When the reaction O-H* + Si(nPr)Cl3 → O-Si(nPr)Cl2* + HCl (Si(nPr)Cl3 = trichloro(propyl)silane) on amorphous SiO2 surface with an OH density of 4.1 nm⁻² (supercell area of 1.45 nm²) is calculated with r2SCAN+rVV10 (remark: one patch of a glass that a learned potential made; the slab has a lower form), the Bader charge on the reacting O atom in the transition state is -1.51 e, the Bader charge on the reacting H atom in the transition state is 0.64 e, the Bader charge on the reacting Si atom in the transition state is 2.95 e and the Bader charge on the reacting Cl atom in the transition state is -0.76 e. We ran r2SCAN+rVV10 on the etch step *TiF + HF(g) → *TiF-F + H (on 1 OH) (HF splitting its H-F bond; once the site has reacted with 1 HF) on bare anatase TiO2(001) surface (cell area 1.28 nm²) and found that its Bader charge on the reacting O atom in the transition state is -1.18 e, its Bader charge on the reacting Ti atom in the transition state is 2.35 e, its Bader charge on the reacting F atom in the transition state is -0.76 e and its Bader charge on the reacting H atom in the transition state is 0.74 e. We ran r2SCAN+rVV10 on the reaction O-H* + HfCp(NMe2)3 → O-Hf(C5H5)(NMe2)2* + HNMe2 (HfCp(NMe2)3 = (cyclopentadienyl)tris(dimethylamido)hafnium) at a full inhibitor layer of aniline (bound by aniline + OH* → C6H6N* + H2O; 4.2 per nm²) on amorphous HfO2 surface with an OH density of 6.7 nm⁻² (supercell area of 1.19 nm²) (remark: a surface atom is drawn up, over an unknown barrier; an unconfirmed saddle; one patch of a glass that a learned potential made) and found that its Bader charge on the reacting O atom in the transition state is -1.24 e, its Bader charge on the reacting H atom in the transition state is 0.45 e, its Bader charge on the reacting Hf atom in the transition state is 2.38 e and its Bader charge on the reacting N atom in the transition state is -1.18 e. When the reaction O-H* + MoCl5 → O-MoCl4* + HCl at a full inhibitor layer of HCOOH (bound by HCOOH + OH* → CHO2* + H2O; 4.5 per nm²), less one molecule per cell, on amorphous Al2O3 surface with an OH density of 7.2 nm⁻² (supercell area of 1.11 nm²) is calculated with r2SCAN+rVV10 (remark: one patch of a glass that a learned potential made; the slab has a lower form), the Bader charge on the reacting O atom in the transition state is -1.27 e, the Bader charge on the reacting H atom in the transition state is 0.51 e, the Bader charge on the reacting Mo atom in the transition state is 2.19 e and the Bader charge on the reacting Cl atom in the transition state is -0.48 e. When the reaction O-H* + HfCpCl3 → O-HfCl3* + CpH (HfCpCl3 = trichloro(cyclopentadienyl)hafnium) on (0001) surface of β-Si3N4 with 6.0 OH and 6.0 NH groups per square nanometre (supercell area of 1.50 nm²) is calculated with r2SCAN+rVV10 (remark: the slab has a lower form), the Bader charge on the reacting O atom in the transition state is -1.48 e, the Bader charge on the reacting H atom in the transition state is 0.36 e and the Bader charge on the reacting Hf atom in the transition state is 2.45 e. We ran r2SCAN+rVV10 on the reaction [C6H15O3Si]* + Ru(tmm)(CO)3 → [C6H15O3Si]Ru(tmm)(CO)2* + CO (Ru(tmm)(CO)3 = tricarbonyl(trimethylenemethane)ruthenium) at a full inhibitor layer of trimethoxy(propyl)silane (bound by Si(nPr)(OMe)3 → SiC6H15O3* + ½ H2; 1.8 per nm²) on clean Pt(111) surface (supercell area of 1.67 nm²) (remark: an unconfirmed saddle) and found that its Bader charge on the reacting O atom in the transition state is -1.38 e, its Bader charge on the reacting Ru atom in the transition state is 0.89 e and its Bader charge on the reacting C atom in the transition state is 1.12 e. We ran r2SCAN+rVV10 on the reaction [C5H13O2Si]* + Ru(tmm)(CO)3 → [C5H13O2Si]Ru(tmm)(CO)2* + CO (Ru(tmm)(CO)3 = tricarbonyl(trimethylenemethane)ruthenium) at a full inhibitor layer of trimethoxy(propyl)silane (bound by Si(nPr)(OMe)3 + H* → SiC5H13O2* + CH4O; 1.8 per nm²), less one molecule per cell, on TiN(111) + 1 ML O (next-layer N sites) + 1/3 ML H (on O) (supercell area of 1.62 nm²) and found that its Bader charge on the reacting O atom in the transition state is -1.39 e, its Bader charge on the reacting Ru atom in the transition state is 0.86 e and its Bader charge on the reacting C atom in the transition state is 1.15 e. When the reaction O-H* + HfCp2Me2 → O-Hf(C5H5)2Me* + CH4 (HfCp2Me2 = bis(cyclopentadienyl)dimethylhafnium) on native copper oxide modeled as Cu2O(100) with 5.6 bridging OH nm⁻² (supercell area of 1.43 nm²) is calculated with r2SCAN+rVV10, the Bader charge on the reacting O atom in the transition state is -1.23 e, the Bader charge on the reacting H atom in the transition state is 0.50 e, the Bader charge on the reacting Hf atom in the transition state is 2.22 e and the Bader charge on the reacting C atom in the transition state is -0.46 e. We ran r2SCAN+rVV10 on the reaction O-H* + HfCp2Me2 → O-Hf(C5H5)2Me* + CH4 (HfCp2Me2 = bis(cyclopentadienyl)dimethylhafnium) on amorphous WO3 with 4.1 OH/nm² (model of the native oxide on W) (supercell area of 1.46 nm²) (remark: one patch of a glass that a learned potential made) and found that its Bader charge on the reacting O atom in the transition state is -1.07 e, its Bader charge on the reacting H atom in the transition state is 0.55 e, its Bader charge on the reacting Hf atom in the transition state is 2.17 e and its Bader charge on the reacting C atom in the transition state is -0.53 e. When the reaction O-H* + MoO2Cl2 → O-MoO2Cl* + HCl (first ligand exchange) on bixbyite-structure In2O3(111) surface hydroxylated with 3.4 bridge-bonded OH per nm² (surface supercell of 1.78 nm²) is calculated with r2SCAN+rVV10, the Bader charge on the reacting O atom in the transition state is -1.08 e, the Bader charge on the reacting H atom in the transition state is 0.47 e, the Bader charge on the reacting Mo atom in the transition state is 2.57 e and the Bader charge on the reacting Cl atom in the transition state is -0.50 e. We ran r2SCAN+rVV10 on the reaction OH* + N2H4 → NHNH2* + H2O (surface group's replacement) on OH-terminated amorphous InGaZnO4 (6.9 OH nm⁻²) (simulation cell of area 1.16 nm²) (remark: one patch of a glass that a learned potential made; charges from the smooth valence density) and found that its net Bader charge of the reacting O at the TS is -1.31 e, its net Bader charge of the reacting Ga at the TS is 1.88 e, its net Bader charge of the reacting N at the TS is -0.93 e and its net Bader charge of the reacting H at the TS is 0.58 e. We ran r2SCAN+rVV10 on the etch step *Mo + *OH + HF(g) → *Mo-F + H2O(g) (HF turning OH into H2O; once the site has reacted with 1 HF) on Mo(110), with half a layer of O in threefold hollows (2×1) (1.12 nm² cell) and found that its Bader charge on the reacting O atom in the transition state is -1.26 e, its Bader charge on the reacting F atom in the transition state is -0.73 e and its Bader charge on the reacting H atom in the transition state is 0.69 e.